First-principles data

compound; space group; system; functional; remark; result
O vacancy with 2 N in place of 2 O beside it near the interface of amorphous Al2O3 on bixbyite In2O3(001); -; z = 0.1 Å into amorphous Al2O3, with z = 0 at interface 1; HSE06; one site in one model; net spin polarization N↑ − N↓ in charge state +2 0.00 Bohr magnetons
cyclo[CCH2CH2CHCHCH2CH2CH]* → cyclo[CCCH2CH2CHCHCH2CH2]* + H* on Ru(0001); -; -; RPBE//rev-vdW-DF2; -; ETS − EIS, with the adsorbed reactant as initial state 0.06 eV
hydroxylated (101) face of α-cristobalite (SiO2) bearing 4.9 Q³ silanols per nm²; -; etch step (*O)3Si(CH3) + H2O(g) → (*O)2Si(CH3)(OH) + *OH (H2O breaking the Si-O back bond), 1.63 nm² supercell; transition-state theory on r²SCAN+rVV10; this method missed its lab check on barriers; "base-10 logarithm of the reaction rate in s⁻¹ per unoccupied site, starting from the gaseous reactant at 1 Torr and 25 °C -20.7; base-10 logarithm of the reaction rate in s⁻¹ per unoccupied site, starting from the gaseous reactant at 1 Torr and 250 °C -11.0; base-10 logarithm of the reaction rate in s⁻¹ per unoccupied site, starting from the gaseous reactant at 1 Torr and 600 °C -5.7; common logarithm of the rate coefficient in s⁻¹ for crossing the barrier from the adsorbed state at 25 °C -20.2; common logarithm of the rate coefficient in s⁻¹ for crossing the barrier from the adsorbed state at 250 °C -6.6; common logarithm of the rate coefficient in s⁻¹ for crossing the barrier from the adsorbed state at 600 °C 0.7"
the gas-phase dissociative ionization e⁻ + AlEt → Al⁺ + C2H5 + 2 e⁻; -; -; PBE0-D3(BJ)//ωB97X-D3(BJ); not checked against measurements; thermochemical reaction threshold ΔE(0 K) 8.72 eV
diamond cubic silicon; Fd-3m, no. 227; As–vacancy pair moving on the Si sublattice, path: the lowest for long-range travel, charge 0; DD-r²SCAN; -; Em 1.21 eV
reaction Al(N(CH3)2)(CH3)2* → Al(N(CH3)2)(CH3)* + CH3* on Al-terminated Al3Ta(110); -; -; optB88-vdW//rev-vdW-DF2; "the same calculation in rev-vdW-DF2 missed its lab check; an earlier saddle may be higher; no saddle was found on the path; the top lies below the separated reactants or products"; "barrier along the proposed path, relative to the adsorbed reactant -0.05 eV; apparent barrier along the proposed path, referenced to the gas-phase reactant -1.99 eV"
the gas-phase dissociative electron attachment e⁻ + C3H6 → CH3CHCH + H⁻; -; parent molecule: propene; B2GP-PLYP-D3(BJ)//ωB97X-D3(BJ); not checked against measurements; thermochemical reaction threshold ΔE(0 K) 4.17 eV
gas-phase dissociative electron attachment e⁻ + AlMe2(O2CH) → AlMe2⁻ + O2CH; -; -; ωB97M-V//ωB97X-D3(BJ); not checked against measurements; thermochemical reaction threshold ΔE(0 K) 5.22 eV